According to DFT-r2SCAN, N on O's site near the interface of amorphous SiO2 on amorphous InGaZnO4 (2.5 Å into the amorphous InGaZnO4 from interface 1, at a site bonded to 1 Ga + 1 In + 1 Zn) (remark: one site in one model; the glass itself may hold the carrier; includes a wider rearrangement of the stack; not converged with the cell's size; an unsure charge correction; its depth differs with its charge; the same calculation in HSE06 missed its lab check) has an E(+5/+2) − E_V, with E_V of amorphous InGaZnO4 of 0.78 eV.